ZrRhGe (space group Pnma) by r2SCAN -> volumetric mass density 8.84 g/cm3, energy relative to competing phases -94 meV atom⁻¹, E_coh per atom 6.01 eV per atom, N(EF) 0.62 per eV per atom
La3VAs5 (space group P63/mcm) by r2SCAN -> volumetric mass density 6.70 g/cm3, energy relative to competing phases 76 meV atom⁻¹, E_coh per atom 4.72 eV per atom, N(EF) 0.53 per eV per atom